First-principles data

With DFT (r2SCAN), we obtain for ferrite (Fe) a magnetization M of 2.6 μ_B/atom. Measurements on Fe (Im-3m) find a saturation moment per atom of 2.219 μB (bcc, extrapolated to 0 K).